DFT results

compound & symmetry & case & theory & remark & E_form [eV] \\
\hline
orthorhombic Zr3Ni4Sb2As2 & Fmm2 & V_As^{×}, 33-atom cell, chemical potentials of the pure elements & GGA-PBEsol & - & 5.04 \\
LaPd2Al4Si & P4/nmm & neutral Si vacancy, 32-atom cell, from the pure elements & HSE06 & doubtful: it includes the strain energy of another functional's geometry & 2.37 \\
tetragonal MgScCo4B4 & P4/mmm & V_Sc^{×}, 40-atom cell, chemical potentials of the pure elements & GGA-PBEsol & - & 4.58 \\
hexagonal LaHfGe3 & P63/mmc & He_i^{×}, 30-atom cell, chemical potentials of the pure elements & GGA-PBEsol & - & 2.26 \\